Compound  Space group  Method  Effective hole mass m_h* along the direction of largest mass [m₀]  Energy separation between the highest and second-highest valence bands at the VBM k-point [eV]  Minimum interband spacing to the next-higher band over near-edge electron states [eV]  Smallest energy separation to the next band among states near the valence band maximum [eV]
trigonal Cr1 Li1 Se2  P-3m1, No. 164  r2SCAN  4.10  0.07  0.13  0.00
orthorhombic Rb₂O₂ (dirubidium peroxide)  Immm, No. 71  r2SCAN  4.06  0.53  1.44  0.36